Simulation summary

Task: estimate the optPBE-vdW result for La2Pd2PAsO2 (P4mm).
Answer: volume per atom 18.6 Å³/atom

Q: What does HSE06+D3(BJ) give for Zr3SeTe5 (P3m1, trigonal)?
A: The average DOS within approximately ±0.2 eV of the Fermi level is 0.194 states/eV per atom, the Voigt–Reuss–Hill shear modulus is 30.76 GPa, the E_VRH is 72.44 GPa, the C11 is 88.80 GPa, the C12 is 15.22 GPa and the C13 is 15.14 GPa.

Task: estimate the HSE03 result for KNa2TlBr4 (P2/m, monoclinic).
Answer: calculated energy band gap 4.13 eV

Task: estimate the r²SCAN+rVV10 result for Y3InN (Pm-3m, cubic).
Answer: average DOS within approximately ±0.2 eV of the Fermi level 0.390 states/eV per atom

Q: What does PBEsol give for Cu2As (P4/nmm)?
A: The electrical resistivity at 300 K is 12.8 μΩ·cm.

Q: What does PET-MAD-S 1.6 (machine-learned potential) give for WC-type molybdenum mononitride?
A: The lowest optical phonon frequency at Γ (imaginary shown as negative) is 302.3 1/cm.

Q: What does HSEsol+SOC give for Pb3Ge5 (Amm2) (+1.5% biaxial strain in the (010) plane)?
A: The calculated energy band gap is 0.00 eV.

Q: What does TPSS give for ordered Sn0.5Si0.5As (I-42d, tetragonal)?
A: The average DOS within approximately ±0.2 eV of the Fermi level is 0.088 states/eV per atom.

Task: estimate the PET-OMat-S (machine-learned potential) result for AgCoIn2Bi2 (F222, orthorhombic).
Answer: E_f 0.15 eV per atom

Q: What does HSE06 give for AgCuHgSnSe4 (I-4) (on the lattice of AgCuHgGeSe4)?
A: The calculated minimum vertical band gap is 0.281 eV.

Task: estimate the LDA result for Nb4InB2P (P-6m2, hexagonal).
Answer: volume per atom 14.8 Å³/atom

Task: estimate the SCAN+rVV10 result for V5WN6 (P-62m, hexagonal) (remark: doubtful: it includes the strain energy of another functional's geometry).
Answer: mixing enthalpy with respect to P-6m2 WN and P-6m2 VN -68.59 meV atom⁻¹